{"compound": "YAu4In", "space_group": "Cmmm", "method": "optB86b-vdW", "density of states within about 0.2 eV of the Fermi level [states/eV per atom]": 0.343}
{"compound": "wurtzite CdS", "space_group": "P63mc", "system": "+1.5% shear strain between [0001] and [1-100]", "method": "r²SCAN", "mean distance to the nearest neighbour [Å]": 2.546, "shortest distance from Cd to its first shell of neighbours [Å]": 2.546, "longest distance from Cd to its first shell of neighbours [Å]": 2.553}